Simulation summary

Compound & Symmetry & System & Theory & E$_{vac}$ − E$_{CBM}$ [eV] & experiment \\
\hline
yttrium monoaluminate (YAlO$_{3}$) & R$\bar{3}$c & (11$\bar{2}$0) surface, 10.6-Å-thick slab & DFT-PBE & 2.5 & - \\
Sn$_{2}$S$_{3}$Se & Pm & 2D sheet, 2-layer & DFT (LDA) & 5.8 & - \\
Sn2GeSe6 & P-31m & sheet, 2 layers & DFT (LDA) & 5.8 & - \\
aluminium orthovanadate (AlVO$_{4}$) & I$\bar{4}$m2 & (100) surface, 5.5-Å-thick slab & DFT-PBE & 6.6 & - \\
(0001)-oriented α-quartz silicon(IV) oxide surface & P3$_{2}$21 & 5.4-Å-thick slab & DFT-PBEsol & 4.8 & SiO2 (amorphous): electron affinity = 0.9 eV (300 K, approximate) \\
(11$\bar{2}$0)-oriented CaIn$_{2}$P$_{2}$ surface & P6$_{3}$/mmc & 4.0-Å-thick slab & PW91 & 3.5 & - \\
iron tribromide (FeBr$_{3}$) & R$\bar{3}$ & 2D sheet, 1L nanosheet & rev-vdW-DF2 & 6.5 & - \\
(11$\bar{2}$0)-oriented Al$_{2}$CS surface & R3m & 10.4-Å-thick slab & r2SCAN+D3(BJ) & 3.7 & - \\